Simulation summary

Sr3Tm2O6 (R3) by DFT-r2SCAN (remark: 4f moments left out) -> total magnetic moment per atom 0.00 μB per atom
Fe$_{3}$Li$_{2}$O$_{5}$ (#1) by r²SCAN+U -> total magnetic moment per atom 1.00 μB per atom